{"formula": "Ba2Ni5Zn12", "sg": "#166", "xc": "r²SCAN", "optical dielectric constant (real part, 633 nm)": -2.1, "ε2 at 633 nm": 19}
{"formula": "ZrNb2Pd9", "sg": "#139", "xc": "r²SCAN", "DOS at the Fermi level [per eV per atom]": 0.36}
{"formula": "RbLiB2Br8", "sg": "R-3", "xc": "r²SCAN+rVV10 shifted to the HSE06 gap", "threshold energy for direct absorption of 1 per micrometer [eV]": 6.02, "calculated absorption onset energy minus bandgap [eV]": 0.04, "threshold energy for direct absorption of 10 per micrometer [eV]": 6.38, "direct absorption coefficient at 589 nm [per μm]": 0.00, "η_max of an ideal 0.5 μm thick solar cell (direct transitions only) [%]": 0.0}
{"formula": "LaPdAlGe2", "sg": "#119", "xc": "r²SCAN", "ε2^inter(0.5 eV)": 50, "ε2^inter(0.75 eV)": 27, "ε2^inter(1 eV)": 29, "ε2^inter(1.25 eV)": 23, "ε2^inter(1.5 eV)": 22, "ε2^inter(2 eV)": 18}
{"formula": "LaNi3As2", "sg": "#12", "xc": "r²SCAN", "ε2^inter(0.5 eV)": 67, "ε2^inter(0.75 eV)": 43, "ε2^inter(1 eV)": 28, "ε2^inter(1.25 eV)": 20, "ε2^inter(1.5 eV)": 17, "ε2^inter(2 eV)": 15}
{"formula": "CsRb2CdF5", "sg": "Immm", "xc": "HSE", "calculated VBM–CBM gap [eV]": 6.30}
{"formula": "ScGaGe2", "sg": "#139", "xc": "r²SCAN", "germanium 4s occupation number per atom": 1.4, "centre of gravity of the occupied Ge 4s states with respect to the Fermi energy [eV]": -8.44, "germanium 4p occupation number per atom": 2.7, "centre of gravity of the occupied Ge 4p states with respect to the Fermi energy [eV]": -3.82}
{"formula": "Fr2NaTlI6", "sg": "Fm-3m", "xc": "r²SCAN+rVV10", "effective mass of electrons [m₀]": 0.18}
{"formula": "La2Ni3PtSb4", "sg": "#115", "xc": "r²SCAN", "mean Bader effective charge QB of La [e]": 1.57, "mean Bader effective charge QB of Ni [e]": -0.38, "mean Bader effective charge QB of Pt [e]": -1.12, "mean Bader effective charge QB of Sb [e]": -0.22}
{"formula": "Ag2(NH3)4SO4", "sg": "#114", "xc": "HSE", "calculated minimum direct band gap [eV]": 4.24, "calculated band-gap energy (incl. SOC) [eV]": 4.23}
{"formula": "LaIrPd", "sg": "#74", "xc": "r²SCAN", "average Bader volume per La atom [Å3]": 19.6, "average Bader volume per Ir atom [Å3]": 20.7, "average Bader volume per Pd atom [Å3]": 17.7}
{"formula": "C2H6N4S", "sg": "#15", "xc": "r²SCAN+rVV10", "H–N nearest-neighbor distance [Å]": 1.01, "C–N nearest-neighbor distance [Å]": 1.33, "C–S nearest-neighbor distance [Å]": 1.74}
{"formula": "C28H46Mn", "sg": "#2", "xc": "r²SCAN+rVV10", "mean Bader effective charge QB of Mn [e]": 0.95, "mean Bader effective charge QB of C [e]": -0.04, "mean Bader effective charge QB of H [e]": 0.01}
{"formula": "PdAgAu6", "sg": "#38", "xc": "r²SCAN", "ρ × λ (worst axis) [×10⁻¹⁶ Ω m²]": 10.8}
{"formula": "Tl2Pd3PtS6", "sg": "#164", "xc": "r²SCAN", "average Bader volume per Tl atom [Å3]": 28.9, "average Bader volume per Pd atom [Å3]": 16.7, "average Bader volume per Pt atom [Å3]": 16.2, "average Bader volume per S atom [Å3]": 23.4}
{"formula": "tetragonal BaPbO3", "sg": "I4/mcm", "measured": "BaPbO3 (perovskite type): density = 8.352 g/cm³ (X-ray cell volume)", "xc": "r²SCAN", "theoretical density [g/cm³]": 8.27}